Calculated properties

Compound, System, Method, Mean length of its W-W bonds to the surface (before the kick) [Å], Mean length of its Cl-W bonds to the surface (before the kick) [Å], W-Cl bond length within the group (before the kick) [Å], Total Bader charge of the group (before the kick) [e], Bader charge of the kicked W (before the kick) [e], Mean Bader charge of the W bonded to it (before the kick) [e]
initially adsorbate-free W(110) slab with Cl added at an areal density of 1.2 nm⁻², "recoil ejection of WCl from the surface, kick along the outward normal to the group WCl as a whole with ligands that it shared with its neighbours, which has 10 W-W and 2 Cl-W bonds to the surface and whose W lies 1.91 Å below the highest atom, 0.85 nm² cell at 0 K", DFT-r2SCAN, 2.90, 2.54, 2.60, -0.51, 0.09, 0.03